Computed values

## Mg₃Ga₂Se₆ (C2), carriers: electrons
HSE06 with spin-orbit coupling where it matters, at 300 K results
density of states effective mass for electrons mde with the HSE06 hybrid functional: 0.20 m0